Simulation summary

formula & symmetry & system & functional & remark & result \\
\hline
GeSiCSn & I212121 & - & evGW@r²SCAN & - & calculated minimum direct band gap 1.207 eV \\
MnNi6Ga & P-6m2 & - & MACE-MPA-0 (machine-learned potential) & - & formation energy from the elements -0.18 eV/atom \\
Ca2OsBiO6 & R-3 & - & DFT-HSE06 & - & highest spin moment of any atom 2.222 μB \\
COTe & R3m & at 0.5 GPa & rVV10 & - & CBM effective mass 0.88 m₀ \\
Pd3Pt3Si8 & P2/m & - & DFT-r2SCAN & - & mean radius of the first coordination shell around the silicon site 2.549 Å \\
NaLaRu2O6 & P4/mmm & - & DFT-PBEsol & doubtful & formation energy from the elements -1.79 eV/atom \\
LaHAt2 & R3m & - & vdW-DF2 & doubtful & CBM effective mass 3.76 m₀ \\
Tl4F3Br & Pmmm & - & DFT (LDA) & - & directionally averaged hole effective mass (harmonic mean) 0.373 m₀ \\
Sc4AuAg2Cd & R-3m & - & PET-OMat-S (machine-learned potential) & - & mean atomic volume 20.6 Å^3/atom \\
La6TiNbBi10 & P-31m & ε_biax = -0.5% in the (0001) plane & DFT-PBEsol & doubtful & strain energy per atom 0.471 meV per atom \\
Sr2RhNiSi2 & P-4m2 & - & AM05 & - & density of electronic states g(E) within roughly 0.2 eV on either side of the Fermi level 0.690 states/eV per atom \\
Sr2CoAuIn4 & Amm2 & - & DFT-HSE06 & - & density of electronic states g(E) within roughly 0.2 eV on either side of the Fermi level 0.429 states/eV per atom \\